{"compound": "monoclinic ordered SrCaMgSb0.5As0.5P", "space_group": "Cm, no. 8", "method": "DFT (r2SCAN)", "formation energy from the elements [eV/atom]": -1.23}
{"compound": "orthorhombic SiTe (silicon monotelluride)", "space_group": "Cmc2_1, no. 36", "method": "optB88-vdW", "volume per atom [Å³/atom]": 29.6}
{"compound": "orthorhombic Cu2CdVS2Se2", "space_group": "Fmm2, no. 42", "method": "hybrid DFT (HSE06)", "volume per atom [Å³/atom]": 21.5}
{"compound": "WN2", "space_group": "P-6m2", "system": "-2.4% biaxial strain in the (10-10) plane", "method": "r²SCAN+SOC", "energy difference ΔE with respect to the unstrained lattice [meV atom⁻¹]": 31.25, "avg. in-plane stress (+ = tension) [GPa]": -23.02}
{"compound": "tetragonal ScGaCo2", "space_group": "I4/mmm, no. 139", "method": "DFT-PBEsol", "electronic density of states near the Fermi level (within about 0.4 eV) [states/eV per atom]": 0.443, "maximum zone-centre phonon frequency ω_max of the modelled cell [cm⁻¹]": 301.7}
{"compound": "MgLu3C", "space_group": "Pm-3m", "method": "DFT (r2SCAN)", "calculated density [g/cm^3]": 8.241, "mean nearest-neighbour distance [Å]": 2.618, "a [Å]": 4.836, "⟨d_NN⟩ (Lu site, 2-fold coordination) [Å]": 2.418}
{"compound": "rhombohedral WAl5", "space_group": "R32, no. 155", "system": "under uniaxial strain of +2.4% in the [1-100] direction", "method": "LDA (VWN)", "electronic density of states near the Fermi level (within about 0.2 eV) [states/eV per atom]": 0.261}
{"compound": "cubic ordered Hf0.25Zr0.75Zn", "space_group": "Im-3m, no. 229", "method": "hybrid DFT (HSE06)", "Debye temperature from elastic constants [K]": 331.6}